compound; space group; case; method; energy relative to the unstrained cell [meV/atom]; mean in-plane stress, positive in tension [GPa]
rocksalt PbSe; Fm-3m; (001) plane strained biaxially by -2%; PET-MAD-S 1.6 (machine-learned potential); 9.667; -2.792